LAK on r²SCAN geometries run on indium zinc oxide (amorphous, 1 In per 1 Zn), O atom (bonded to 3 In and 1 Zn at 2.06 to 2.22 Å), melt-quench model no. 6, without defects (remark: such values missed their lab check; a learned potential made the glass) finished: ¹⁷O C_Q = -1.34 MHz